{"compound": "amorphous-phase InGaZnO4", "system": "O atom (bonded to 1 In, 1 Ga and 2 Zn; 3.45 Å from the defect) at an O vacancy (charge 0; the missing O was bonded to 1 In, 1 Ga and 1 Zn; nearest metals In at 1.4 Å, Ga at 1.6 Å, Zn at 2.3 Å, Zn at 2.8 Å and Zn at 3.0 Å)", "method": "r²SCAN", "remark": "not checked against measurements; a learned potential made the glass; with the core hole its sign may differ", "O 1s BE shift (initial state only) vs. mean O BE of the defect-free film [eV]": -0.04, "defect-induced initial-state shift in the O 1s binding energy of the same atom [eV]": 0.18}